| formula | space group | system | theory | free-to-bound emission linewidth at 300 K (hole capture in charge state -1) [eV] |
|---|---|---|---|---|
| Zr(PO4)F | C2/c | Cl on O's site, site 8f at 0.16 0.01 0.41 | r2SCAN with HSE06 band edges | 0.88 |
| ZrF4 | P21/c | Sb on Zr's site | r2SCAN with HSE06 band edges | 0.81 |